Calculated properties

Formula & System & Method & Remark & net Ru GPC at 400 °C [atoms/nm²] \\
\hline
thermally driven atomic layer deposition of ruthenium on its own (0001) surface from consecutive Ru(cod)(CO)$_{3}$, CH$_{3}$CH$_{2}$I and H$_{2}$ doses & doses: 10 Pa for 2 s then 100 Pa for 10 s then 100 Pa for 10 s, with 5 s purges, cod: 1,5-cyclooctadiene & a mean-field microkinetic model on rev-vdW-DF2 (worse than guessing on published processes) & this model missed its lab check; the model has no sink for the precursor's carbon, so any that stays limits growth; by-products leave only because the model's crowding weakens their binding; self-limited growth, with solid C favoured & 0.17 \\